## gas-phase silylation Al(CH3CH(CH3)O)(CH3)2 + SiH4 → Al(CH3CH(CH3)O)(SiH3)(CH3) + CH4
ωB97M-V//ωB97X-D3(BJ) results
remark: not checked against measurements
activation enthalpy at 298 K relative to the separated reactants on the singlet surface: 155.3 kJ mol⁻¹

## H2S adsorbed on fluorinated MgO(111), with 13.1 bridging F per nm², coverage 1.09 per nm², intact
HSE06-D3//r²SCAN+rVV10 results
remark: not checked against measurements
ΔE_ads (negative means binding): -0.21 eV

## first transition state in the aqueous cleavage of the Si-O bond of Si(CH(CH3)2)(OH)2-OSiH3 (a cluster model of a low-k film or a silane's monolayer) by water (helped by H3PO4), 3 further explicit waters, etchant at 1 mol/L, associative path; at this point: Si-O forms and H transfer
B3LYP-D4/C-PCM results
Si–O(leaving group) distance: 1.810 Å
modulus of the imaginary frequency ωi: 457 1/cm
d(Si–O) of the forming bond: 2.106 Å
bond angle between the attacking and departing groups: 172 degrees

## bare W(110), Si atom (in C3H7Si; bonded to C, and to 4 W of the surface) of reacted Si(nPr)Cl3 (split into C3H7Si (on W) and 3 × Cl (on W)), coverage 0.88 per nm²
RPBE ΔSCF on r²SCAN+rVV10 geometries results
remark: not checked against measurements; other products may be lower
core-level Si 2p3/2 binding-energy shift (relative to Si bonded to C and 3 Cl in gaseous Si(nPr)Cl3, after adding the adsorbate-free surface's work function): -5.23 eV

## gas-phase dissociative electron attachment e⁻ + BMe2(StBu) → BMe(StBu) + CH3⁻
B2GP-PLYP-D3(BJ)//ωB97X-D3(BJ) results
remark: not checked against measurements
thermochemical threshold Eth(0 K): 4.14 eV

## alpha-Al2O3 (R-3c), germanium-vacancy pair (Ge_Al–V_Al), charge 0, spin 1, about C1 symmetry, nucleus: O with 4 Al at 1.86 to 2.04 Å, 2.3 Å from the atom with the most spin, mean of 2 alike
DD-PBE0 on HSE06 geometries results
remark: the ground state is unsure
¹⁷O A_iso: -16.8 MHz
axial component of the ¹⁷O hyperfine tensor, (A∥ − A_iso)/2: -10.4 MHz
CQ(¹⁷O): 3.17 MHz
N↑ − N↓ in the atom's Voronoi cell: 0.117 electrons

## missing O atom with Cl added, near the boundary of amorphous HfO2 on amorphous In2O3, 2.0 Å into the amorphous HfO2 from interface 1
DFT-HSE06 results
remark: one site in one model
spin-only total magnetic moment of the supercell, charge state +2: 1 μB
d(Cl–Hf), shortest bond of the Cl atom, q = +2: 2.521 Å
partial charge of the chlorine atom from intrinsic atomic orbitals, charge state +2: -0.18 e
largest atomic Hirshfeld spin population, on O, charge state +2: 0.54 μB

## gaseous SiF2Br2, name: dibromodifluorosilane
PBE0-D3(BJ)//ωB97X-D3(BJ) results
remark: not checked against measurements
AEA: 1.01 eV
vertical detachment energy of the anion: 2.92 eV

## D019 Ir3Mo, averaged over orientations, single crystal with fully diffuse surfaces
RPBE + a Boltzmann size-effect model results
remark: not checked against measurements; its bulk resistivity comes from a calculation that missed its lab check
295 K resistivity of a 5 nm-thick film: 25.5 uOhm cm
295 K resistivity of a 10 nm-thick film: 20.6 uOhm cm
295 K resistivity of a 20 nm-thick film: 18.0 uOhm cm
295 K resistivity of a 50 nm-thick film: 16.6 uOhm cm

## gaseous SnMe2I2, name: diiododimethyltin
ωB97M-V//ωB97X-D3(BJ) results
remark: not checked against measurements
vertical IE: 9.17 eV
adiabatic ionization energy (AIE) including structural rearrangement of the cation: 8.69 eV
AEA: 1.56 eV

## NH3/TiO2-terminated tetragonal SrTiO3(001) (clean), coverage 0.83 per nm², intact
ωB97M-V//r²SCAN+rVV10 results
remark: the real surface's reconstruction is left out
ΔE_ads (negative means binding): -1.27 eV

## NCCN(ads) → 2 CN(ads) on Rh(211)
harmonic transition-state theory on RPBE//rev-vdW-DF2 results
log10 of the forward rate coefficient in s⁻¹ at 200 °C: 9.2
log10 of the forward rate coefficient in s⁻¹ at 300 °C: 9.8
log10 of the forward rate coefficient in s⁻¹ at 400 °C: 10.3
log10 of the site-normalized backward rate constant in s⁻¹ at unit coverages, 300 °C: -5.7

## GaInO4Zn (P2/m), hafnium-vacancy pair (Hf_In–V_Zn), Ga and Zn ordered in rows, charge -1, on the In site with 6 O at 2.17 to 2.23 Å
DFT-r2SCAN results
remark: such values missed their lab check
O 1s binding energy shift from the defect-free crystal in the initial-state approximation, for one atom 3.1 Å from the defect centre (highest value of 3 site types at this distance): -0.48 eV
O 1s EB(defective) − EB(pristine) in the initial-state picture for an atom 3.2 Å from the defect centre: -0.50 eV
O 1s EB(defective) − EB(pristine) in the initial-state picture for an atom 3.7 Å from the defect centre: -0.67 eV
O 1s EB(defective) − EB(pristine) in the initial-state picture for an atom 3.8 Å from the defect centre: -0.33 eV
O 1s EB(defective) − EB(pristine) in the initial-state picture for an atom 4.9 Å from the defect centre: -0.57 eV

## β-N4Si3, interstitial sulfur atom, in the lowest form on its migration path
DFT-r2SCAN results
remark: not checked against measurements
lowest eigenvalue of the elastic dipole tensor in charge state 0 (positive for lattice expansion): 5.9 eV
middle principal value of the elastic dipole tensor Pij at q = 0 (positive = expands the crystal): 7.1 eV
highest principal component of the elastic dipole tensor, P_max (charge state 0, positive for expansion of the host): 9.6 eV

## amorphous MoO3 with an OH density of 4.1 nm⁻², as a model of native Mo oxide, tetrakis(dimethylamido)hafnium adsorbed on a full inhibitor layer of (dimethylamino)trimethylsilane (bound by SiMe3(NMe2) + H* → SiC3H9* + C2H7N; 2.7 per nm²), 1.46 nm² cell
transition-state theory on rev-vdW-DF2//r²SCAN+rVV10 results
remark: not checked against measurements; one patch of a glass that a learned potential made; with estimated vibrations
log10 k_des (k_des in s⁻¹) for desorption of the intact molecule at 150 °C: 12.3

## amorphous Ga-Zn oxide (Ga:Zn = 5:1), Ga atom (with a share of the trapped electrons; neighbours O at 1.92, 1.97 and 1.98 Å; nearest metal Ga at 2.54 Å; 2.86 Å from the defect) at interstitial H (charge -1; as a hydroxyl; nearest metals Zn at 2.4 Å, Ga at 2.4 Å, Ga at 2.9 Å, Ga at 3.1 Å and Ga at 3.6 Å)
DFT-r2SCAN results
remark: not checked against measurements; a learned potential made the glass; metals trap two of the electrons, and in HSE06 such forms are almost never as stable as charge +1; includes a lasting rearrangement of the glass; without the cell's charged background, about 0.2 eV higher per unit of positive charge; with the core hole its sign may differ
Ga 1s binding energy shift in the initial-state approximation, relative to the Ga mean in the pristine film: -0.44 eV
initial-state contribution to the Ga 1s binding energy shift, referenced to the same atom with no defect present: -0.15 eV

## zinc-blende AsB, substitutional tin on the boron site, charge +1, no free-carrier scattering, 1e20 defects/cm³, 300 K, relaxation-time approximation
r²SCAN + T-matrix and Boltzmann transport results
remark: this method missed its lab check on dopants that give free carriers
vibrational frequency below which modes carry 50% of the phonon heat flux: 4.3 THz
mean free path below which phonons carry 50% of the heat: 210 nm

## Al(C2H5)2Cl adsorbed on the Al/Co-terminated CoAl(110) surface
detailed balance with unit sticking on rev-vdW-DF2 results
remark: this method missed its lab check on binding energies
log10 of the rate constant for desorption in s⁻¹ at 200 °C: -0.5
log10 of the rate constant for desorption in s⁻¹ at 300 °C: 2.7
log10 of the rate constant for desorption in s⁻¹ at 400 °C: 5.0

## rutile TiO2 with 2 Al for Ti and 1 O vacancy in 16 formula units, lowest arrangement found, (001) film at 0% biaxial strain, space group Cm, the ideal rutile cell's axes a ≤ b
DFT-PBEsol results
remark: not checked against measurements; functionals disagree on whether it's polar; undoped rutile TiO2 comes out much too soft; includes local shifts around the defects
mean Ti polar displacement along the a axis: 0.036 Å
average Ti polar off-centering along b: 0.036 Å
average Ti polar off-centering along c: 0.035 Å

## amorphous hydrogenated silicon carbonitride (a-SiCN:H) containing 39 at.% hydrogen (Si36N22C28H54 model), reaction Si-N + H2O → Si-OH + H-N of one molecule with one Si-N bond, at one 1.72 Å bond picked as typical, with the attacked Si bonded to 3 N and 1 C, and the leaving N to 1 H and 2 Si at angles of 118° and 128° to the bond
rev-vdW-DF2 on r²SCAN+rVV10 geometries results
remark: the same calculation in r2SCAN+rVV10 missed its lab check on reaction energies; the glass is a bond-switching model
reaction energy relative to the gas-phase molecule and the pristine glass (negative = exothermic): 0.51 eV

## non-crystalline In–Ga–Zn oxide with [In]:[Ga]:[Zn] = 1:3:6, O atom (neighbours Zn at 1.88 Å (which has 4 O), Zn at 1.99 Å (4 O), Zn at 2.03 Å (4 O), Zn at 2.09 Å (4 O); 3.8 Å from the defect) at an O vacancy (charge 0; the missing O was bonded to 2 Ga and 2 Zn; nearest metals Ga at 1.4 Å, Ga at 1.6 Å, Zn at 2.1 Å, Zn at 2.5 Å and Zn at 3.3 Å), 1 eV broadening, energy scale calibrated to ZnO's measured peak
LAK with a full core hole on r²SCAN geometries results
remark: such values missed their lab check; a learned potential made the glass
X-ray absorption onset E_onset at the O K edge (0.25 Mb criterion): 531.89 eV
O K-edge XAS centroid (528–548 eV): 538.49 eV
energy of the 1st of 2 peaks in the oxygen K-edge X-ray absorption spectrum: 534.6 eV
energy of the 2nd of 2 maxima in the oxygen K-edge X-ray absorption spectrum: 542.3 eV

## Ru(0001), with a quarter layer of O in hcp hollows (2×2), surface O atom (bonded to 3 Ru, and to Hf of the adsorbate; 0.1 Å above the adsorbate-free surface's top heavy atom) beside intact adsorbed Hf(NMe2)4, coverage 0.99 per nm²
PBEsol ΔSCF on r²SCAN+rVV10 geometries results
remark: its lab check passed, but had no case like this
EB(O 1s) (EF = 0, calibrated to one experimental line): 530.77 eV

## vacancy of Mo beside an adatom of H in free-standing monolayer 2H-MoTe2
dielectric-dependent range-separated hybrid r²SCAN results
remark: the same atoms are lower as another defect; such values missed their lab check
(+/0) thermodynamic transition level above the valence band edge: 0.43 eV
(+/0) thermodynamic transition level below the conduction band edge: 1.48 eV
position of the +1/0 defect transition level relative to E_vac: -4.97 eV
(0/-) thermodynamic transition level above the valence band edge: 1.10 eV
(0/-) thermodynamic transition level below the conduction band edge: 0.81 eV
position of the 0/-1 defect transition level relative to E_vac: -4.30 eV

## Au(111) at a terrace loading of 0.9 Cl/nm², etch step *AuCl + *Cl → AuCl2(g) (the Au is an adatom, and takes Cl from the terrace), 1.16 nm² cell
RPBE//r²SCAN+rVV10 results
remark: not checked against measurements; the saddle may be that of another motion
activation energy barrier: 0.06 eV
reverse activation energy from the adsorbed products: 0.80 eV

## polar orthorhombic (Pca21) Hf0.5Zr0.5O2 with Ca on 3.12% of the cation sites and compensating vacancies on 1.56% of the O sites, (001) film at +2% biaxial strain, one quasi-random Zr16Hf15CaO63 cell, uniform polarization reversal with the polar and spacer layers swapping roles
DFT-r2SCAN results
remark: not checked against measurements
polarization reversal barrier: 10.6 meV per formula unit
ΔE(reversed − initial), same dopant site occupancy: 7.9 meV per formula unit
switched charge density along c divided by two (Ps): 39.6 μC cm⁻²

## reaction Mo((CH3)3CN)2(N(CH3)2)2* → Mo((CH3)3CN)(N(CH3)2)2* + (CH3)3CN* on Mo(110) precovered with 1.1 (CH3)3CN per nm², 1.75 nm² cell
optB88-vdW//rev-vdW-DF2 results
remark: the same calculation in rev-vdW-DF2 missed its lab check on clean surfaces' barriers; only an estimate, as no saddle converged
transition-state level on the energy profile, with the gas-phase reactant as zero: -3.77 eV
coverage-induced shift of the transition-state energy from its clean-surface value, both relative to the gas phase: 0.48 eV

## gas-phase reaction Co(CH2CHCH2)(CO)3 → Co(CH2CHCH2)(CO)2 + CO
ωB97M-V//PBE0-D3(BJ) results
remark: this method missed its lab check
enthalpy of reaction at 298 K: 85.2 kJ mol⁻¹

## bare Si0.5Ge0.5(100), with buckled dimers (p(2×2)), reaction SiH2Cl2 → SiH2Cl* + Cl*, 1.22 nm² cell, gas at 10 Pa
transition-state theory on r²SCAN+rVV10 results
remark: this method missed its lab check on sticking probabilities; a by-product's leaving isn't counted; a lower path may exist; a lower, reacted state exists; one random arrangement of the alloy; the product can fall back, so it assumes a further step that takes 1 s
log10 of the net rate per site in s⁻¹ at 150 °C, for this reaction in the absence of competing ones: 2.6
log10 of the net rate per site in s⁻¹ at 250 °C, for this reaction in the absence of competing ones: 2.1
log10 of the net rate per site in s⁻¹ at 350 °C, for this reaction in the absence of competing ones: 1.6
log10 of the net rate per site in s⁻¹ at 450 °C, for this reaction in the absence of competing ones: 0.4

## *SiClN(CH3)2 → *SiN(CH3)2 + *Cl on Mo5Si3(110) (Si-terminated)
RPBE//rev-vdW-DF2 results
remark: not checked against measurements
reaction energy for separately adsorbed reactants and products: -0.55 eV

## reaction Al(CH3CH(CH2)CH3)2(dmap)* → Al(CH3CH(CH2)CH3)(dmap)* + CH3CH(CH2)CH3* on Al-terminated θ-CuAl2(001), dmap: 1-dimethylamino-2-propoxide
harmonic transition-state theory on optB88-vdW//rev-vdW-DF2 results
remark: the same calculation in rev-vdW-DF2 missed its lab check on barriers
log10 of the forward rate coefficient in s⁻¹ at 200 °C: 2.6
log10 of the forward rate coefficient in s⁻¹ at 300 °C: 4.4
log10 of the forward rate coefficient in s⁻¹ at 400 °C: 5.6
log10 of the site-normalized backward rate constant in s⁻¹ at unit coverages, 300 °C: 1.3
log10 of the reactive sticking coefficient at 300 °C: 0.0

## TiO2:La,Ta (rutile, 1 La_Ti + 1 Ta_Ti in 16 f.u.), lowest arrangement found, stress-free, space group P1
DD-PBE0 on r²SCAN+rVV10 geometries results
remark: not checked against measurements; the rutile cell is partly reconstructed; the rutile cell can't hold a distortion that may lower it
theoretical energy band gap: 3.27 eV

## gas-phase oxidative addition of NH3 to IrCl(CO)2 to form IrH(NH2)Cl(CO)2
ωB97X-D3(BJ) results
molar activation entropy from infinitely separated reactants along the singlet reaction path at 1 bar and 298 K: -160.7 J/(mol K)
ΔZPVE from the separated reactants to the singlet TS: -1.7 kJ mol⁻¹